DFT results

Calculations on triclinic C13H16N2O2S in No. 2 with r2SCAN+rVV10 shifted to the HSE06 gap yield an E_onset (direct absorption, α = 1/μm) of 3.46 eV, a theoretical excess of the optical onset over the energy gap of 0.22 eV, an E_onset (direct absorption, α = 10/μm) of 3.60 eV, a coefficient of direct absorption for 589 nm light of 0.00 per μm and a η_max of an ideal 0.5 μm thick solar cell (direct transitions only) of 1.4 %.
Calculations on Y4SiS3 in Pm-3m with r2SCAN yield a V/N of 22 Å^3/atom.
Calculations on HfNiSi in Pnma with r2SCAN yield an unsigned quadrupole coupling constant (QCC) of Ni of 8.22 MHz, a maximum nickel nuclear quadrupole resonance (NQR) frequency of 4.67 MHz, an electric field gradient Vzz at Si of 2.53 ×10²¹ V/m² and a (Vxx − Vyy)/Vzz at the Si site of 0.02.
Calculations on monoclinic Zn2LaCa6 in No. 12 with r2SCAN yield a V/N of 34 Å^3/atom.
With r2SCAN+rVV10, we obtain for triclinic C11H17CdCl2N3 in No. 2 a V/N of 10 Å^3/atom.
With r2SCAN, we obtain for orthorhombic CrBeKS3 in No. 63 an unsigned quadrupole coupling constant (QCC) of Be of 0.312 MHz, a maximum beryllium nuclear quadrupole resonance (NQR) frequency of 0.167 MHz, an electric field gradient Vzz at Cr of 3.60 ×10²¹ V/m², a (Vxx − Vyy)/Vzz at the Cr site of 0.32, an unsigned quadrupole coupling constant (QCC) of Cr of 13.1 MHz and a maximum chromium nuclear quadrupole resonance (NQR) frequency of 6.65 MHz.
Calculations on Y3FeGa3Ge2 in P-62m with r2SCAN yield a largest spin magnetic moment in an atom-centered sphere of 2.14 μ_B.
With r2SCAN, we obtain for NiRh3Pt12 in P4/mmm a plasma frequency ωp of 5.98 eV, a r.m.s. Fermi speed of 3.96 ×10⁵ m/s, an interconnect figure of merit ρλ of 6.42 ×10⁻¹⁶ Ω m², a lowest Drude plasma frequency of 5.26 eV, a maximum Drude plasma frequency of 6.30 eV and a best-axis ρλ of 5.78 ×10⁻¹⁶ Ω m².